Simulation summary

Compound & Case & Theory & Remark & Result \\
\hline
clean (110) surface of NiAl & tetrakis(dimethylamido)hafnium adsorbed, surface cell area 0.92 nm² & r²SCAN+rVV10 & crowded by its periodic images & minimum interatomic distance between N of the adsorbed molecule and Al of the substrate surface 1.99 angstrom; minimum interatomic distance between Hf of the adsorbed molecule and Ni of the substrate surface 2.67 angstrom; minimum interatomic distance between Hf of the adsorbed molecule and Al of the substrate surface 3.29 angstrom; adsorption-induced elongation of the molecule's longest-stretched Hf-N bond 15 %; net Bader charge of the adsorbed molecule -0.48 e \\
amorphous Al$_2$O$_3$ film surface with an areal OH density of 7.2/nm² & pentanenitrile adsorbed, surface cell area 1.11 nm² & r²SCAN+rVV10 & one patch of a glass that a learned potential made; the slab has a lower form & minimum interatomic distance between N of the adsorbed molecule and Al of the substrate surface 2.04 angstrom; net Bader charge of the adsorbed molecule 0.01 e \\